Task: estimate the DFT (r2SCAN) result for tetragonal ordered Lu2Sn0.5Ge0.5Te (I-4, #82).
Answer: electron effective mass m* 0.95 mₑ

Q: What does r²SCAN+rVV10 give for Cd3SnAt8 (Pm)?
A: The electron effective mass m* is 0.24 mₑ.

Q: What does DFT (LDA) give for RbK4F5 (C2/m)?
A: The electron effective mass m* is 0.51 mₑ.

Q: What does DFT (r2SCAN) give for monoclinic ordered CuAl0.25Ga0.75Te2 (C2, #5)?
A: The electron effective mass m* is 0.09 mₑ.